Formula & Symmetry & System & measured & Functional & Remark & Result \\
\hline
Ni2CuGa & I4/mmm & - & - & r2SCAN & - & ρ 9.196 g/cm³; mean distance to the closest neighbouring atom 2.475 Å; cell parameter a 3.729 Å; unit-cell parameter c 6.510 Å; mean Ga-site bond distance (CN = 12) 2.529 Å \\
rhombohedral Mn4STe3 & R3m & - & - & r2SCAN & not the ground state & ρ 4.436 g/cm³; mean distance to the closest neighbouring atom 2.633 Å; cell parameter a 4.367 Å; unit-cell parameter c 43.15 Å; mean Mn-site bond distance (CN = 4) 2.688 Å \\
CdHgZn2Se4 & R3m & - & - & r2SCAN & - & ρ 6.098 g/cm³; mean distance to the closest neighbouring atom 2.522 Å; cell parameter a 4.166 Å; unit-cell parameter c 41.29 Å; mean Se-site bond distance (CN = 4) 2.564 Å \\
monoclinic Rb5AgC2O6F2 & Pm & - & - & r2SCAN & - & ρ 3.969 g/cm³; mean distance to the closest neighbouring atom 1.942 Å; cell parameter a 7.476 Å; b-axis lattice constant 5.868 Å; unit-cell parameter c 7.559 Å; interaxial angle β in the conventional cell 119.0 ° \\
ε-Ag3Sn & Pmmn & -0.75% uniaxial strain along [010] & unstrained Ag3Sn (Pmmn): density 9.83 g/cm³ (aged filings) & r2SCAN & - & ρ 9.775 g/cm³; mean distance to the closest neighbouring atom 2.956 Å; distance from silver to the closest atom in its first coordination shell 2.951 Å; first-shell Ag bond distance (max.) 3.052 Å; mean transverse normal strain 0.263 % \\
orthorhombic PtNiCuAl3 & Amm2 & - & - & r2SCAN & - & ρ 8.261 g/cm³; mean distance to the closest neighbouring atom 2.505 Å; cell parameter a 3.891 Å; b-axis lattice constant 3.923 Å; unit-cell parameter c 10.49 Å; mean Pt-site bond distance (CN = 13) 2.716 Å \\
tetragonal Cu2GaBS4 & I-42m & - & - & r2SCAN & - & ρ 4.300 g/cm³; mean distance to the closest neighbouring atom 2.079 Å; cell parameter a 4.993 Å; unit-cell parameter c 10.40 Å; mean B-site bond distance (CN = 4) 1.957 Å \\
K2ZnGeCl6 & R3 & - & - & HSE06 & - & ρ 2.086 g/cm³; mean distance to the closest neighbouring atom 2.461 Å; cell parameter a 7.278 Å; mean Zn-site bond distance (CN = 3) 2.192 Å \\
orthorhombic TiMoGe2 & Imm2 & - & - & r2SCAN & - & ρ 7.835 g/cm³; mean distance to the closest neighbouring atom 2.701 Å; cell parameter a 3.470 Å; b-axis lattice constant 4.139 Å; unit-cell parameter c 8.531 Å; mean Ge-site bond distance (CN = 12) 2.808 Å \\
BaSnS3 & C2/m & - & BaSnS3 (monoclinic): density 4.14 g/cm³ (experimental) & r2SCAN & - & ρ 4.453 g/cm³; mean distance to the closest neighbouring atom 2.643 Å; cell parameter a 11.84 Å; b-axis lattice constant 6.956 Å; unit-cell parameter c 6.509 Å; interaxial angle β in the conventional cell 101.4 ° \\
Sn3SiCGe3 & Amm2 & - & - & r2SCAN & - & ρ 5.352 g/cm³; mean distance to the closest neighbouring atom 2.408 Å; cell parameter a 4.067 Å; b-axis lattice constant 8.156 Å; unit-cell parameter c 11.49 Å; avg. NN distance (Si) 2.514 Å \\
hexagonal W3N & P6_322 & - & - & r2SCAN & - & ρ 17.77 g/cm³; mean distance to the closest neighbouring atom 2.093 Å; cell parameter a 5.076 Å; unit-cell parameter c 4.737 Å; mean W-site bond distance (CN = 2) 2.093 Å \\
tetragonal Mn8B3C & P422 & - & - & r2SCAN & - & ρ 7.909 g/cm³; mean distance to the closest neighbouring atom 2.093 Å; cell parameter a 4.992 Å; unit-cell parameter c 4.077 Å; mean Mn-site bond distance (CN = 15) 2.438 Å \\
tetragonal CaAg2Se4 & I4_1/a & - & - & r2SCAN & - & ρ 5.507 g/cm³; mean distance to the closest neighbouring atom 2.580 Å; cell parameter a 7.476 Å; unit-cell parameter c 12.34 Å; mean Se-site bond distance (CN = 2) 2.517 Å \\
Au3Cu & Cmmm & - & - & r2SCAN & - & ρ 16.73 g/cm³; mean distance to the closest neighbouring atom 2.803 Å; cell parameter a 5.606 Å; b-axis lattice constant 7.889 Å; unit-cell parameter c 2.938 Å; mean Cu-site bond distance (CN = 12) 2.844 Å \\
orthorhombic SrPbBr3Cl & Pmm2 & - & - & r2SCAN & - & ρ 4.842 g/cm³; mean distance to the closest neighbouring atom 3.055 Å; cell parameter a 5.039 Å; b-axis lattice constant 5.283 Å; unit-cell parameter c 7.343 Å; mean separation ⟨d⟩ between chlorine and its 4 closest neighbors 3.156 Å \\